DFT results

[LDA] AgCu4NiPt2 (Pmm2) (remark: doubtful: it includes the strain energy of another functional's geometry): energy relative to the composition-weighted average of Ni3AgCu4 and Pt3AgCu4 in their Pmm2 forms = -9.512 meV atom⁻¹